First-principles data

Task: estimate the rev-vdW-DF2 result for cyclic CH2CH2CH2CH2CHCH adsorbed on the Ru(10-15) surface (remark: this method missed its lab check on binding energies).
Answer: adsorption free energy in the harmonic approximation at 200 °C and 10 Pa -0.67 eV, adsorption free energy in the harmonic approximation at 300 °C and 10 Pa -0.40 eV and adsorption free energy in the harmonic approximation at 400 °C and 10 Pa -0.15 eV

Q: What does optB88-vdW//rev-vdW-DF2 give for HCHO adsorbed on Ni/Si-terminated NiSi(010) (axes b < a < c) (remark: the same calculation in rev-vdW-DF2 missed its lab check on binding energies)?
A: The adsorption free energy in the harmonic approximation at 200 °C and 10 Pa is -1.06 eV, the adsorption free energy in the harmonic approximation at 300 °C and 10 Pa is -0.80 eV and the adsorption free energy in the harmonic approximation at 400 °C and 10 Pa is -0.54 eV.

Q: What does r²SCAN+rVV10//rev-vdW-DF2 give for NO adsorbed on Mo(321) (remark: the same calculation in rev-vdW-DF2 missed its lab check on binding energies; some starts fell apart, so it may be short-lived)?
A: The adsorption free energy in the harmonic approximation at 200 °C and 10 Pa is -2.51 eV, the adsorption free energy in the harmonic approximation at 300 °C and 10 Pa is -2.26 eV and the adsorption free energy in the harmonic approximation at 400 °C and 10 Pa is -2.00 eV.

Task: estimate the r²SCAN+rVV10//rev-vdW-DF2 result for Cu(hfac)(vtms) adsorbed on Cu(111) (hfac: hexafluoroacetylacetonate, vtms: vinyltrimethylsilane, SiC5H12) (remark: the same calculation in rev-vdW-DF2 missed its lab check on binding energies).
Answer: adsorption free energy in the harmonic approximation at 200 °C and 10 Pa -0.33 eV, adsorption free energy in the harmonic approximation at 300 °C and 10 Pa -0.06 eV and adsorption free energy in the harmonic approximation at 400 °C and 10 Pa 0.22 eV

Task: estimate the optB88-vdW//rev-vdW-DF2 result for cyclo[CH(SiH3)CHCHCHCH] adsorbed on Si-terminated C49-TiSi2(021) (axes a < c < b) (remark: the same calculation in rev-vdW-DF2 missed its lab check on binding energies).
Answer: adsorption free energy in the harmonic approximation at 200 °C and 10 Pa 0.07 eV, adsorption free energy in the harmonic approximation at 300 °C and 10 Pa 0.41 eV and adsorption free energy in the harmonic approximation at 400 °C and 10 Pa 0.74 eV

Q: What does r²SCAN+rVV10//rev-vdW-DF2 give for SiH4 adsorbed on Si-terminated ZrSi2(021) (axes c < a < b) (remark: the same calculation in rev-vdW-DF2 missed its lab check on binding energies)?
A: The adsorption free energy in the harmonic approximation at 200 °C and 10 Pa is 0.70 eV, the adsorption free energy in the harmonic approximation at 300 °C and 10 Pa is 0.91 eV and the adsorption free energy in the harmonic approximation at 400 °C and 10 Pa is 1.11 eV.

Task: estimate the optB88-vdW//rev-vdW-DF2 result for CH3CHCH2 on Si-terminated tetragonal WSi2(112) (remark: the same calculation in rev-vdW-DF2 missed its lab check on binding energies).
Answer: adsorption free energy in the harmonic approximation at 200 °C and 10 Pa 0.04 eV, adsorption free energy in the harmonic approximation at 300 °C and 10 Pa 0.32 eV and adsorption free energy in the harmonic approximation at 400 °C and 10 Pa 0.59 eV

Q: What does optB88-vdW//rev-vdW-DF2 give for PH3 adsorbed on the (110) facet of tetragonal-phase MoSi2 terminated by molybdenum and silicon (remark: the same calculation in rev-vdW-DF2 missed its lab check on binding energies)?
A: The adsorption free energy in the harmonic approximation at 200 °C and 10 Pa is -0.36 eV, the adsorption free energy in the harmonic approximation at 300 °C and 10 Pa is -0.13 eV and the adsorption free energy in the harmonic approximation at 400 °C and 10 Pa is 0.09 eV.

Q: What does r²SCAN+rVV10//rev-vdW-DF2 give for AlI* on Al/Rh-terminated RhAl(110) (remark: the same calculation in rev-vdW-DF2 missed its lab check on binding energies)?
A: The adsorption free energy in the harmonic approximation at 200 °C and 10 Pa is -2.37 eV, the adsorption free energy in the harmonic approximation at 300 °C and 10 Pa is -2.13 eV and the adsorption free energy in the harmonic approximation at 400 °C and 10 Pa is -1.88 eV.

Task: estimate the r²SCAN+rVV10//rev-vdW-DF2 result for RuF4 on Ru/Si-terminated RuSi(110) (CsCl prototype) (remark: the same calculation in rev-vdW-DF2 missed its lab check on binding energies).
Answer: adsorption free energy in the harmonic approximation at 200 °C and 10 Pa -1.96 eV, adsorption free energy in the harmonic approximation at 300 °C and 10 Pa -1.66 eV and adsorption free energy in the harmonic approximation at 400 °C and 10 Pa -1.36 eV

Task: estimate the r²SCAN+rVV10//rev-vdW-DF2 result for Ni(EtCp)2 adsorbed on Ni-terminated δ-Ni2Si(100) (axes b < a < c) (remark: the same calculation in rev-vdW-DF2 missed its lab check on binding energies).
Answer: adsorption free energy in the harmonic approximation at 200 °C and 10 Pa -0.46 eV, adsorption free energy in the harmonic approximation at 300 °C and 10 Pa -0.14 eV and adsorption free energy in the harmonic approximation at 400 °C and 10 Pa 0.18 eV

Task: estimate the r²SCAN+rVV10//rev-vdW-DF2 result for SiF3CH3 adsorbed on Si-terminated MnP-type RhSi(011) (axes b < a < c) (remark: the same calculation in rev-vdW-DF2 missed its lab check on binding energies).
Answer: adsorption free energy in the harmonic approximation at 200 °C and 10 Pa 0.75 eV, adsorption free energy in the harmonic approximation at 300 °C and 10 Pa 0.97 eV and adsorption free energy in the harmonic approximation at 400 °C and 10 Pa 1.19 eV